{"formula": "I4/mmm Sr4As2O(001) on P3121 GeO2(10-11)", "xc": "r2SCAN+rVV10 with HSE06 band edges", "valence band step from GeO2 to Sr4As2O [eV]": 4.41, "conduction band step from GeO2 to Sr4As2O [eV]": 0.72}
{"formula": "tetragonal Mn2Au(001)/trigonal tin diselenide (0001)", "xc": "r2SCAN+rVV10", "remark": "this method failed a lab check: work of separation", "W_sep [J m⁻²]": 2.83}
{"formula": "hafnium nitride contact to diamond(001)", "xc": "DFT (r2SCAN)", "interfacial energy [J m⁻²]": 3.76}
{"formula": "holmium contact to 6H-SiC(0001)", "xc": "r2SCAN with HSE06 band edges", "remark": "this method failed its lab check; 4f levels left out", "Ec − EF at the interface [eV]": 1.35, "EF − Ev at the interface [eV]": 1.56}
{"formula": "tetragonal Pd4Se(001)/NaCl-type sodium iodide (100)", "xc": "r2SCAN+rVV10", "remark": "this method failed a lab check: work of separation", "W_sep [J m⁻²]": 0.90}
{"formula": "Si0.6Zr0.4O2/silicon gate stack", "xc": "DFT (r2SCAN)", "remark": "a learned potential made the glass; this method failed its lab check", "mass density of the insulator [g cm⁻³]": 3.211, "high-frequency dielectric constant of the insulator": 2.837}
{"formula": "nickel disilicide contact to silicon(110), with interfacial Te", "xc": "r2SCAN with HSE06 band edges", "remark": "this method failed its lab check", "Ec − EF at the interface [eV]": 0.27, "EF − Ev at the interface [eV]": 0.85}
{"formula": "divanadium hydride contact to β-Ga2O3(-201)", "xc": "DFT (r2SCAN)", "interfacial energy [J m⁻²]": -1.27}
{"formula": "Cmcm TaB(010) on R-3m Ba2NF(10-11)", "xc": "r2SCAN+rVV10", "minimum interfacial distance [angstrom]": 1.91, "interface dipole [eV]": 3.45}
{"formula": "cubic thorium mononitride (100)/cubic barium fluoride (111)", "xc": "r2SCAN+rVV10", "remark": "this method failed a lab check: work of separation", "W_sep [J m⁻²]": 0.86}
{"formula": "tin selenide monolayer on a platinum(110) electrode", "xc": "r2SCAN+rVV10 with HSE06 band edges", "remark": "the sheet didn't stay whole; this method failed a lab check: a barrier's change between two contacts, against spectra", "Ec − EF at the interface [eV]": 0.684, "EF − Ev at the interface [eV]": 0.861}
{"formula": "cubic LaRu2(100)/tetragonal titanium trialuminide (001)", "xc": "r2SCAN+rVV10", "W_sep [J m⁻²]": 4.13, "minimum interfacial distance [angstrom]": 2.44, "contact potential [eV]": -0.66}
{"formula": "ScPt contact to gallium nitride (10-10)", "xc": "DFT (r2SCAN)", "interfacial energy [J m⁻²]": -0.27}
{"formula": "diplatinum silicide contact to silicon(001), with interfacial Bi", "xc": "DFT (r2SCAN)", "interfacial energy [J m⁻²]": 0.77}
{"formula": "largely disordered Y3Tl/hafnium silicate", "xc": "DFT (r2SCAN)", "remark": "a learned potential made the glass; this method failed its lab check", "effective metal work function [eV]": 3.532}
{"formula": "aluminum phosphate/molybdenum disulfide monolayer gate stack", "xc": "DFT (r2SCAN)", "remark": "a learned potential made the glass; this method failed its lab check", "mass density of the insulator [g cm⁻³]": 2.137, "high-frequency dielectric constant of the insulator": 2.068}
{"formula": "LaPd5 contact to silicon(110)", "xc": "r2SCAN with HSE06 band edges", "remark": "this method failed its lab check", "Ec − EF at the interface [eV]": 0.54, "EF − Ev at the interface [eV]": 0.58}
{"formula": "hexagonal cadmium sulfide (10-10)/tetragonal yttrium pyrogermanate (100) heterojunction", "xc": "r2SCAN+rVV10 with HSE06 band edges", "valence band step from Y2Ge2O7 to CdS [eV]": 2.20, "conduction band step from Y2Ge2O7 to CdS [eV]": -1.44}
{"formula": "In0.75Ga0.25P/Al0.4375Ga0.5625As0.8125P0.1875 on GaAs(001)", "xc": "HSE06 + SOC", "conduction band step from In0.75Ga0.25P to Al0.4375Ga0.5625As0.8125P0.1875 [eV]": 0.398, "valence band step from Al0.4375Ga0.5625As0.8125P0.1875 to In0.75Ga0.25P [eV]": -0.103, "theoretical band gap of In0.75Ga0.25P [eV]": 1.615, "theoretical band gap of Al0.4375Ga0.5625As0.8125P0.1875 [eV]": 1.910}
{"formula": "calcium hafnate/PbHf0.25Sn0.75O3 grown on PbHf0.25Sn0.75O3(001)", "xc": "a dielectric-dependent hybrid + SOC", "remark": "this method failed a lab check: barrier for electrons", "conduction band step from CaHfO3 to PbHf0.25Sn0.75O3 [eV]": -1.808}
{"formula": "tetragonal tungsten disilicide (101)/chalcopyrite silver gallium telluride (110)", "xc": "r2SCAN+rVV10", "remark": "this method failed a lab check: work of separation", "W_sep [J m⁻²]": 1.26}
{"formula": "tin dioxide (110) covered by indium(101)", "xc": "r2SCAN+rVV10", "interface spacing [angstrom]": 2.02}
{"formula": "body-centered cubic tantalum(110)/tetragonal SrTiN2(001)", "xc": "r2SCAN+rVV10", "remark": "this method failed a lab check: work of separation", "W_sep [J m⁻²]": 1.89}
{"formula": "K2NiF4-type Ba2ZrS4(001)/rhombohedral bismuth selenide (0001) heterojunction", "xc": "r2SCAN+rVV10 with HSE06 band edges", "valence band step from Bi2Se3 to Ba2ZrS4 [eV]": 0.44}